Computed values

HSE06//r²SCAN+rVV10 run on initially bare amorphous HfO2, after replacing 2.5 O per nm² by S, 1.20 nm² cell (remark: a rebuilt layer, which a real surface needn't reach; one patch of a glass that a learned potential made) finished: vacuum-referenced VBM of the slab's upper half = -7.05 eV, LUMO level of the upper half of the slab relative to vacuum = -2.74 eV
HSE06//r²SCAN+rVV10 run on amorphous SiO2 with OH (rearranged, 2.8 HF adsorbed per nm²), cell area 1.45 nm² (remark: a rebuilt layer, which a real surface needn't reach; one patch of a glass that a learned potential made) finished: vacuum-referenced VBM of the slab's upper half = -9.50 eV, LUMO level of the upper half of the slab relative to vacuum = -2.08 eV
r²SCAN+rVV10 run on HCl-adsorbed β-Ga2O3(010) (rearranged, initially clean, 15.3 molecules/nm²), cell area 1.37 nm² (remark: a rebuilt layer, which a real surface needn't reach) finished: vacuum-referenced VBM of the slab's upper half = -7.82 eV, LUMO level of the upper half of the slab relative to vacuum = -3.83 eV
HSE06//r²SCAN+rVV10 run on pristine GaN(10-10) after adsorption of 9.1 HCl/nm², cell area 0.99 nm² (remark: a rebuilt layer, which a real surface needn't reach) finished: vacuum-referenced VBM of the slab's upper half = -8.18 eV, LUMO level of the upper half of the slab relative to vacuum = -4.56 eV